Computed values

cubic CoHf6Cl15 [Im-3m] by r2SCAN → conduction-band effective mass 1.30 m0
pyrochlore Y2Pt2O7 by r2SCAN → conduction-band effective mass 1.20 m0